With r²SCAN+U, at the ground state's structure, we obtain for Y2BeAl2O7 in P-42_1m a Ce(III) 5d level depth below EC (est.) of 0.83 eV. Calculations on Sr2SiO4 in Pnma with PBEsol, at the ground state's structure yield a Ce(III) 5d level depth below EC (est.) of 0.95 eV. With r²SCAN+U, at the ground state's structure, we obtain for SrLu2O4 in Pnma a Ce(III) 5d level depth below EC (est.) of 0.39 eV. With PBEsol, at the ground state's structure, we obtain for Gd3O(CO3)3(OH) in R3 a Ce(III) 5d level depth below EC (est.) of 0.64 eV. With r²SCAN+U, at the ground state's structure, we obtain for LaYI2Cl4 in R32 a Ce(III) 5d level depth below EC (est.) of 0.78 eV. Calculations on CaLaAlSiN4 in P2_1 with PBEsol, at the ground state's structure yield a Ce(III) 5d level depth below EC (est.) of 0.54 eV. Calculations on Sr2LaAlO5 in Pbcm with PBEsol, at the ground state's structure yield a Ce(III) 5d level depth below EC (est.) of 0.58 eV. Calculations on pyrochlore La2Hf2O7 in Fd-3m with r²SCAN+U, at the ground state's structure yield a Ce(III) 5d level depth below EC (est.) of 0.60 eV. With r²SCAN+U, at the ground state's structure, we obtain for langasite-type Ca3Al3NbSi2O14 a Ce(III) 5d level depth below EC (est.) of 0.09 eV. With r²SCAN+U, at the ground state's structure, we obtain for LaYO3 in Ibca a Ce(III) 5d level depth below EC (est.) of 0.43 eV. Calculations on Sr2Si5N8 in Pmn2_1 with r²SCAN+U, at the ground state's structure yield a Ce(III) 5d level depth below EC (est.) of 1.40 eV. Calculations on Lu3YO6 in R-3 (site: Y2) with r²SCAN+U, at the ground state's structure yield a Ce(III) 5d level depth below EC (est.) of 0.29 eV. With r²SCAN+U, at the ground state's structure, we obtain for NaLa5Si12O2N20 in P4 a Ce(III) 5d level depth below EC (est.) of 0.83 eV. With r²SCAN+U, at the ground state's structure, we obtain for Sr3Al2Hf2SiO12 in I41/acd a Ce(III) 5d level depth below EC (est.) of 0.77 eV. With PBEsol, at the ground state's structure, we obtain for NaBa2La(CN2)4 in P422 a Ce(III) 5d level depth below EC (est.) of 0.13 eV. With PBEsol, at the ground state's structure, we obtain for CaZn(CO3)2 in P-4n2 a Ce(III) 5d level depth below EC (est.) of 0.79 eV. With PBEsol, at the ground state's structure, we obtain for Li10BaLa4Al4SiO20 in Cm a Ce(III) 5d level depth below EC (est.) of 0.90 eV. Calculations on La12OCl34 in Pm with r²SCAN+U, at the ground state's structure yield a Ce(III) 5d level depth below EC (est.) of 1.07 eV. Calculations on Li3GdI6 in C2/m with r²SCAN+U, at the ground state's structure yield a Ce(III) 5d level depth below EC (est.) of 0.55 eV. With PBEsol, at the ground state's structure, we obtain for Gd6Al9SiO23N in C2 (site: Gd1) a Ce(III) 5d level depth below EC (est.) of 0.57 eV. With PBEsol, at the ground state's structure, we obtain for YBO3 in R-3c a Ce(III) 5d level depth below EC (est.) of 1.06 eV.